Calculated properties

1. zincblende GaAs (space group F-43m), missing Ga atom paired with a missing As atom, charge -1, spin 1/2, about Cs symmetry, nucleus: As with 4 Ga at 2.45 to 2.46 Å, 6.21 Å from the atom with the most spin, mean of 2 alike: PBEsol on HSE06 geometries (remark: this charge is never the stable one) quadrupole coupling eQVzz/h of ⁷⁵As 8.32 MHz, net spin on the atom (in its Voronoi cell) 0.014 electrons